Relaxed structures from a DFT study of interstitial C at the 1/2⟨111⟩ 71° mixed dislocation in W (Im-3m)

They can include metastable forms and reference structures, such as a clean host or a free molecule. Learned potentials proposed many of the starting structures, and made any amorphous part.

The defect in the dipole's cell (CW609), relaxed in PBEsol with the first 414 atoms held:
610
Lattice="37.532 0 -0.4553 1.2473 31.2353 0.4388 0 0 8.1959" pbc="T T T"
W 36.922 8.81 -0.157
W 33.022 10.916 -0.154
W 36.726 13.341 -0.213
W 33.29 2.059 -0.055
W 29.279 4.149 -0.1
W 21.42 4.219 -0.142
W 37.208 4.397 -0.07
W 25.363 6.362 -0.116
W 33.159 6.452 -0.11
W 17.566 6.561 -0.118
W 29.231 8.595 -0.12
W 21.526 8.669 -0.101
W 25.385 10.83 -0.106
W 17.797 11.057 -0.054
W 29.192 13.066 -0.135
W 37.399 0.061 0.01
W 13.908 8.953 -0.039
W 6.756 9.249 0.12
W 10.371 11.446 0.058
W 6.653 13.708 0.131
W 2.994 11.273 0.212
W 3.523 6.744 0.343
W 3.838 2.419 0.469
W 7.911 0.322 0.568
W 7.907 4.784 0.565
W 15.943 0.062 0.672
W 11.978 2.424 0.666
W 35.546 11.012 0.735
W 35.432 15.554 0.689
W 24.043 4.155 0.781
W 31.907 4.207 0.823
W 16.131 4.413 0.751
W 27.957 6.356 0.797
W 20.171 6.474 0.792
W 35.771 6.537 0.798
W 12.288 6.76 0.789
W 24.091 8.611 0.802
W 31.803 8.641 0.783
W 16.423 8.842 0.838
W 27.934 10.818 0.79
W 20.313 10.959 0.836
W 31.718 13.124 0.751
W 35.968 2.169 0.872
W 12.826 11.303 0.92
W 16.62 13.393 0.892
W 9.076 9.259 1.008
W 9.16 13.718 0.997
W 12.926 15.843 0.955
W 9.161 18.182 1.005
W 5.337 20.39 1.029
W 12.977 20.359 0.983
W 1.452 22.523 1.033
W 9.16 22.655 1.008
W 13.052 24.835 1.013
W 5.264 24.85 1.003
W 1.271 26.945 0.972
W 9.16 27.111 1.008
W 5.193 29.272 0.968
W 13.122 29.267 1.047
W 5.451 11.428 1.072
W 1.678 13.475 1.123
W 5.385 15.907 1.051
W 1.591 18.018 1.079
W 1.912 8.925 1.174
W 2.36 4.516 1.311
W 6.277 6.861 1.318
W 33.258 31.059 1.315
W 2.561 0.18 1.399
W 6.558 2.53 1.437
W 37.383 29.07 1.386
W 10.575 0.283 1.526
W 37.806 20.226 1.523
W 37.581 24.701 1.46
W 14.682 2.297 1.61
W 10.719 4.663 1.593
W 34.229 13.221 1.635
W 37.92 15.684 1.569
W 30.627 1.967 1.747
W 26.66 4.128 1.707
W 18.784 4.309 1.671
W 34.549 4.293 1.742
W 22.768 6.404 1.702
W 30.556 6.389 1.712
W 14.949 6.658 1.708
W 26.66 8.584 1.707
W 18.968 8.748 1.732
W 34.368 8.715 1.682
W 30.483 10.849 1.685
W 22.843 10.88 1.731
W 11.452 9.096 1.848
W 15.3 11.17 1.795
W 19.111 13.28 1.779
W 15.421 15.735 1.838
W 7.911 11.514 1.931
W 11.654 13.638 1.864
W 7.902 15.95 1.929
W 11.69 18.141 1.892
W 7.886 20.421 1.924
W 4.017 22.598 1.932
W 11.729 22.629 1.912
W 7.863 24.883 1.917
W 3.912 27.032 1.891
W 11.777 27.084 1.933
W 7.839 29.327 1.903
W 4.376 9.074 2.019
W 4.16 13.613 1.998
W 4.102 18.114 1.963
W 15.78 29.173 1.978
W 0.517 11.131 2.072
W 0.861 6.637 2.158
W 35.952 31.177 2.249
W 5.245 0.282 2.342
W 1.129 2.289 2.257
W 5.096 4.655 2.27
W 36.144 26.841 2.329
W 9.261 2.533 2.429
W 36.43 22.428 2.415
W 13.256 0.18 2.469
W 17.369 2.176 2.541
W 9.531 6.867 2.54
W 36.726 13.341 2.519
W 32.94 15.429 2.542
W 36.627 17.897 2.471
W 29.279 4.149 2.632
W 21.42 4.219 2.59
W 13.451 4.529 2.555
W 25.363 6.362 2.616
W 33.159 6.452 2.622
W 17.566 6.561 2.614
W 29.231 8.595 2.612
W 21.526 8.669 2.631
W 36.922 8.81 2.575
W 25.385 10.83 2.626
W 33.022 10.916 2.578
W 29.192 13.066 2.597
W 37.399 0.061 2.742
W 33.29 2.059 2.677
W 37.208 4.397 2.662
W 13.908 8.953 2.693
W 17.797 11.057 2.678
W 14.137 13.515 2.74
W 10.371 11.446 2.79
W 10.42 15.925 2.807
W 14.206 18.062 2.78
W 6.628 18.173 2.849
W 10.435 20.409 2.82
W 6.588 22.644 2.835
W 14.294 22.57 2.815
W 2.66 24.786 2.824
W 10.456 24.877 2.831
W 6.541 27.09 2.815
W 2.529 29.18 2.769
W 10.478 29.326 2.844
W 6.756 9.249 2.852
W 2.994 11.273 2.944
W 6.653 13.708 2.863
W 2.88 15.809 2.904
W 2.798 20.323 2.869
W 14.401 27.02 2.856
W 3.523 6.744 3.075
W 3.838 2.419 3.201
W 7.911 0.322 3.3
W 7.907 4.784 3.297
W 15.943 0.062 3.404
W 11.978 2.424 3.398
W 35.432 15.554 3.421
W 24.043 4.155 3.513
W 16.131 4.413 3.483
W 27.957 6.356 3.529
W 20.171 6.474 3.524
W 35.771 6.537 3.53
W 12.288 6.76 3.521
W 24.091 8.611 3.534
W 31.803 8.641 3.515
W 27.934 10.818 3.522
W 35.546 11.012 3.467
W 31.718 13.124 3.483
W 35.968 2.169 3.604
W 31.907 4.207 3.555
W 16.423 8.842 3.57
W 20.313 10.959 3.568
W 16.62 13.393 3.624
W 9.076 9.259 3.741
W 12.826 11.303 3.652
W 9.16 13.718 3.729
W 12.926 15.843 3.687
W 9.161 18.182 3.737
W 12.977 20.359 3.715
W 9.16 22.655 3.74
W 13.052 24.835 3.745
W 5.264 24.85 3.735
W 1.271 26.945 3.704
W 9.16 27.111 3.74
W 5.193 29.272 3.7
W 5.451 11.428 3.804
W 5.385 15.907 3.783
W 1.591 18.018 3.811
W 5.337 20.39 3.761
W 1.452 22.523 3.765
W 13.122 29.267 3.779
W 1.912 8.925 3.906
W 1.678 13.475 3.855
W 2.36 4.516 4.043
W 6.277 6.861 4.05
W 33.258 31.059 4.047
W 2.561 0.18 4.131
W 37.383 29.07 4.118
W 6.558 2.53 4.169
W 37.581 24.701 4.192
W 10.576 0.283 4.258
W 14.682 2.297 4.342
W 10.719 4.663 4.325
W 37.92 15.684 4.301
W 37.806 20.226 4.255
W 26.66 4.128 4.439
W 18.784 4.309 4.403
W 22.768 6.404 4.434
W 30.556 6.389 4.444
W 14.949 6.658 4.44
W 26.66 8.584 4.439
W 34.368 8.715 4.414
W 30.483 10.849 4.417
W 34.229 13.221 4.367
W 30.627 1.967 4.479
W 34.549 4.293 4.474
W 18.968 8.748 4.464
W 22.843 10.88 4.463
W 15.3 11.17 4.526
W 19.111 13.28 4.511
W 11.452 9.096 4.58
W 11.655 13.638 4.596
W 15.421 15.735 4.57
W 11.69 18.141 4.624
W 11.729 22.629 4.644
W 7.863 24.883 4.649
W 3.912 27.032 4.623
W 7.839 29.327 4.635
W 7.911 11.514 4.663
W 4.16 13.613 4.73
W 7.902 15.95 4.661
W 4.102 18.114 4.695
W 7.886 20.421 4.656
W 4.017 22.598 4.664
W 11.777 27.084 4.665
W 15.78 29.173 4.71
W 4.376 9.074 4.751
W 0.517 11.131 4.804
W 0.861 6.637 4.89
W 1.129 2.289 4.989
W 5.096 4.655 5.002
W 35.952 31.177 4.981
W 5.245 0.282 5.074
W 36.43 22.428 5.147
W 36.144 26.841 5.061
W 13.256 0.18 5.201
W 9.261 2.533 5.161
W 36.627 17.897 5.203
W 17.369 2.176 5.273
W 21.42 4.219 5.322
W 13.451 4.529 5.287
W 25.363 6.362 5.348
W 17.566 6.561 5.346
W 9.53 6.866 5.272
W 29.231 8.595 5.344
W 36.922 8.81 5.307
W 33.022 10.916 5.31
W 29.192 13.066 5.329
W 36.726 13.341 5.251
W 32.94 15.429 5.274
W 33.29 2.059 5.409
W 29.279 4.149 5.364
W 37.207 4.397 5.394
W 33.159 6.452 5.354
W 21.526 8.669 5.363
W 13.908 8.953 5.425
W 25.385 10.83 5.358
W 17.797 11.057 5.41
W 37.399 0.061 5.474
W 10.371 11.446 5.522
W 14.137 13.515 5.472
W 10.42 15.925 5.539
W 14.206 18.062 5.511
W 14.294 22.57 5.547
W 6.541 27.09 5.547
W 2.529 29.18 5.501
W 6.756 9.249 5.584
W 6.653 13.708 5.595
W 2.88 15.809 5.636
W 6.628 18.173 5.581
W 2.798 20.323 5.601
W 10.435 20.409 5.552
W 6.588 22.644 5.567
W 2.66 24.786 5.556
W 10.456 24.877 5.563
W 14.401 27.02 5.588
W 10.478 29.326 5.576
W 2.994 11.273 5.676
W 3.523 6.744 5.807
W 3.838 2.419 5.933
W 7.911 0.322 6.032
W 7.907 4.784 6.029
W 15.943 0.062 6.136
W 11.978 2.424 6.13
W 24.043 4.155 6.245
W 16.131 4.413 6.215
W 31.803 8.641 6.246
W 35.546 11.012 6.199
W 31.718 13.124 6.215
W 35.432 15.554 6.153
W 35.968 2.169 6.336
W 31.907 4.207 6.287
W 27.957 6.356 6.261
W 20.171 6.474 6.256
W 35.771 6.537 6.262
W 12.288 6.76 6.253
W 24.091 8.611 6.266
W 16.423 8.842 6.302
W 27.934 10.818 6.254
W 20.313 10.959 6.3
W 12.826 11.303 6.384
W 16.62 13.393 6.356
W 12.926 15.843 6.419
W 12.977 20.359 6.447
W 1.271 26.945 6.436
W 5.193 29.272 6.432
W 9.076 9.26 6.472
W 5.451 11.428 6.536
W 9.16 13.718 6.46
W 5.385 15.907 6.515
W 1.591 18.018 6.543
W 9.161 18.182 6.469
W 5.337 20.39 6.493
W 1.452 22.523 6.497
W 9.16 22.655 6.472
W 13.052 24.835 6.477
W 5.264 24.85 6.467
W 9.16 27.111 6.472
W 13.122 29.267 6.511
W 1.912 8.925 6.638
W 1.678 13.475 6.587
W 2.36 4.516 6.775
W 6.277 6.861 6.782
W 33.258 31.059 6.779
W 2.561 0.18 6.863
W 6.558 2.53 6.901
W 37.581 24.701 6.924
W 37.383 29.07 6.85
W 10.575 0.283 6.99
W 37.92 15.684 7.033
W 37.806 20.226 6.987
W 14.682 2.297 7.074
W 18.784 4.309 7.135
W 10.719 4.663 7.057
W 34.368 8.715 7.146
W 30.483 10.849 7.149
W 34.229 13.221 7.099
W 30.627 1.967 7.211
W 26.66 4.128 7.171
W 34.549 4.293 7.206
W 22.768 6.404 7.166
W 30.556 6.389 7.176
W 14.949 6.658 7.172
W 26.66 8.584 7.171
W 18.968 8.748 7.196
W 22.843 10.88 7.195
W 19.111 13.28 7.243
W 11.452 9.096 7.312
W 15.3 11.17 7.259
W 11.654 13.638 7.328
W 15.421 15.735 7.302
W 7.911 11.514 7.395
W 7.902 15.95 7.393
W 4.102 18.114 7.427
W 11.69 18.141 7.356
W 7.886 20.421 7.388
W 4.017 22.598 7.396
W 11.729 22.629 7.376
W 7.863 24.883 7.381
W 3.912 27.032 7.355
W 11.777 27.084 7.397
W 15.78 29.173 7.442
W 7.839 29.327 7.367
W 4.376 9.074 7.483
W 0.517 11.131 7.536
W 4.16 13.613 7.462
W 0.861 6.637 7.622
W 1.129 2.289 7.721
W 5.096 4.655 7.734
W 35.952 31.177 7.713
W 5.245 0.282 7.806
W 36.144 26.841 7.793
W 13.256 0.18 7.933
W 9.261 2.532 7.893
W 36.627 17.897 7.935
W 36.43 22.428 7.879
W 17.369 2.176 8.005
W 13.451 4.529 8.019
W 9.531 6.866 8.004
W 32.94 15.429 8.006
W 14.137 13.515 8.204
W 14.206 18.062 8.244
W 2.529 29.18 8.234
W 10.42 15.925 8.271
W 6.628 18.173 8.313
W 2.798 20.323 8.333
W 10.435 20.409 8.284
W 6.588 22.644 8.299
W 14.294 22.57 8.279
W 2.66 24.786 8.288
W 10.456 24.877 8.295
W 14.401 27.02 8.32
W 6.541 27.09 8.279
W 10.478 29.326 8.308
W 2.88 15.809 8.368
W 25.341 1.914 -0.124
W 21.613 13.173 -0.068
W 22.379 26.717 0.18
W 26.574 28.711 0.319
W 22.569 31.055 0.255
W 26.89 24.343 0.39
W 30.578 30.966 0.379
W 30.753 26.603 0.46
W 34.696 28.953 0.458
W 35.301 20.109 0.64
W 34.964 24.601 0.555
W 20.041 2.064 0.738
W 31.659 17.631 0.714
W 31.426 22.177 0.685
W 27.98 1.915 0.815
W 24.13 13.093 0.819
W 27.92 15.285 0.78
W 24.158 17.581 0.84
W 27.902 19.718 0.769
W 24.373 22.174 0.819
W 20.396 15.498 0.871
W 16.706 17.959 0.932
W 20.51 20.062 0.908
W 16.849 22.492 0.977
W 20.873 24.581 1.002
W 17.037 26.931 1.043
W 21.142 28.942 1.113
W 25.142 26.547 1.158
W 25.247 30.953 1.2
W 29.278 28.723 1.295
W 29.607 24.394 1.43
W 33.472 26.727 1.409
W 33.903 22.315 1.536
W 34.141 17.766 1.59
W 30.359 19.827 1.634
W 22.699 1.971 1.672
W 26.66 13.054 1.707
W 30.437 15.331 1.66
W 26.66 17.509 1.706
W 26.712 21.929 1.741
W 22.891 15.385 1.752
W 19.195 17.842 1.814
W 22.985 19.929 1.774
W 15.504 20.28 1.875
W 19.391 22.397 1.862
W 15.649 24.766 1.921
W 23.519 24.496 1.96
W 19.691 26.827 1.965
W 19.879 31.176 2.046
W 23.855 28.804 2.067
W 27.969 26.49 2.214
W 27.913 30.922 2.159
W 31.991 28.828 2.254
W 32.318 24.497 2.38
W 32.819 19.972 2.498
W 25.341 1.914 2.608
W 25.4 15.303 2.632
W 29.168 17.532 2.574
W 25.436 19.773 2.639
W 29.038 22.014 2.597
W 21.612 13.173 2.664
W 17.908 15.617 2.721
W 21.675 17.711 2.692
W 21.9 22.275 2.727
W 18.016 20.181 2.76
W 18.253 24.68 2.827
W 22.375 26.708 2.908
W 18.453 29.063 2.908
W 26.309 24.377 2.995
W 26.572 28.707 3.041
W 22.57 31.055 2.986
W 30.578 30.964 3.11
W 30.747 26.596 3.2
W 34.696 28.953 3.191
W 34.962 24.601 3.288
W 31.659 17.632 3.445
W 35.301 20.109 3.372
W 31.43 22.174 3.418
W 27.981 1.916 3.547
W 20.042 2.063 3.471
W 27.92 15.284 3.511
W 27.905 19.716 3.505
W 24.129 13.093 3.551
W 20.396 15.499 3.603
W 24.16 17.583 3.566
W 20.508 20.062 3.635
W 24.343 22.123 3.559
W 16.706 17.958 3.663
W 16.847 22.491 3.708
W 20.866 24.581 3.734
W 17.037 26.931 3.775
W 21.145 28.939 3.846
W 25.117 26.573 3.893
W 25.247 30.955 3.932
W 29.276 28.724 4.028
W 33.469 26.728 4.14
W 29.576 24.38 4.171
W 34.14 17.765 4.322
W 33.903 22.315 4.268
W 22.7 1.97 4.404
W 26.66 13.053 4.439
W 30.438 15.331 4.392
W 26.66 17.506 4.433
W 30.361 19.822 4.365
W 26.714 21.967 4.437
W 22.89 15.386 4.483
W 19.195 17.841 4.546
W 22.975 19.904 4.499
W 15.504 20.28 4.607
W 19.381 22.395 4.594
W 23.523 24.467 4.662
W 15.649 24.767 4.654
W 19.691 26.826 4.697
W 23.851 28.805 4.801
W 19.879 31.175 4.778
W 27.933 26.456 4.91
W 27.913 30.922 4.889
W 31.991 28.829 4.985
W 32.314 24.496 5.107
W 32.82 19.97 5.23
W 25.342 1.914 5.339
W 29.168 17.523 5.306
W 29.042 21.992 5.334
W 21.612 13.172 5.396
W 25.399 15.303 5.365
W 21.676 17.711 5.426
W 25.444 19.75 5.361
W 17.908 15.617 5.453
W 18.015 20.179 5.493
W 21.871 22.271 5.452
W 18.25 24.678 5.559
W 22.378 26.702 5.64
W 18.454 29.062 5.639
W 26.265 24.37 5.741
W 22.569 31.055 5.718
W 26.571 28.715 5.77
W 30.58 30.968 5.842
W 30.75 26.602 5.924
W 34.696 28.953 5.922
W 34.964 24.601 6.021
W 35.301 20.109 6.104
W 20.041 2.064 6.203
W 27.92 15.283 6.243
W 31.659 17.631 6.176
W 27.915 19.696 6.233
W 24.298 22.043 6.233
W 31.43 22.174 6.156
W 27.981 1.915 6.279
W 24.13 13.093 6.283
W 20.396 15.498 6.334
W 24.159 17.581 6.301
W 16.706 17.958 6.396
W 20.506 20.059 6.369
W 16.848 22.491 6.442
W 20.865 24.582 6.469
W 17.037 26.931 6.507
W 25.139 26.593 6.648
W 21.143 28.941 6.577
W 25.248 30.956 6.665
W 29.283 28.73 6.752
W 29.596 24.391 6.886
W 33.468 26.726 6.871
W 33.904 22.314 7
W 22.698 1.971 7.136
W 30.437 15.332 7.124
W 34.14 17.766 7.054
W 30.365 19.818 7.104
W 26.698 21.886 7.148
W 26.66 13.053 7.171
W 22.89 15.384 7.215
W 26.66 17.504 7.171
W 22.976 19.91 7.242
W 19.195 17.84 7.279
W 15.504 20.279 7.339
W 19.387 22.394 7.33
W 23.534 24.474 7.386
W 15.649 24.767 7.385
W 19.692 26.827 7.43
C 25.344 23.434 7.481
W 23.852 28.81 7.532
W 19.88 31.176 7.51
W 27.983 26.512 7.621
W 27.911 30.922 7.622
W 31.993 28.831 7.717
W 32.317 24.498 7.842
W 29.169 17.527 8.041
W 32.82 19.972 7.964
W 25.399 15.303 8.097
W 25.431 19.757 8.107
W 29.021 22.02 8.058
W 17.908 15.618 8.184
W 21.675 17.711 8.16
W 18.017 20.181 8.226
W 21.904 22.276 8.191
W 18.254 24.68 8.291
W 18.453 29.063 8.371
